1. Heusler TaRu2Al, at 15 GPa: PBE density of states within about 0.2 eV of the Fermi level 0.037 states/eV per atom
2. CoCu3 [P63/mmc]: LDA density of states within about 0.2 eV of the Fermi level 1.170 states/eV per atom, spin polarisation near the Fermi level -71.18 %, largest spin moment on one atom 1.286 μB